Calculated properties

Q: What does r2SCAN give for Pd3AuGa2 [Ibam, no. 72]?
A: The ρλ product along the least favorable axis is 15.2 ×10⁻¹⁶ Ω m².

Task: estimate the r2SCAN result for Ba3Au3In [C2/m].
Answer: ρλ product along the least favorable axis 47.5 ×10⁻¹⁶ Ω m²

Task: estimate the r2SCAN result for La6Au2In [Immm, no. 71].
Answer: ρλ product along the least favorable axis 33.2 ×10⁻¹⁶ Ω m²

Q: What does r2SCAN give for TlMgRu2O8 [C2/m]?
A: The ρλ product along the least favorable axis is 163 ×10⁻¹⁶ Ω m² and the transport spin polarization P_t is 100 %.

Q: What does r2SCAN give for Zr4CON2 [P2/m, no. 10]?
A: The ρλ product along the least favorable axis is 20.3 ×10⁻¹⁶ Ω m².

Q: What does r²SCAN+rVV10 give for Ca2Bi3 [Immm, no. 71]?
A: The ρλ product along the least favorable axis is 116 ×10⁻¹⁶ Ω m².

Q: What does r2SCAN give for ScPtZn2 [Pmmn, no. 59]?
A: The ρλ product along the least favorable axis is 16.2 ×10⁻¹⁶ Ω m².

Task: estimate the r2SCAN result for BaCaIr2N2 [P-4m2].
Answer: ρλ product along the least favorable axis 147 ×10⁻¹⁶ Ω m²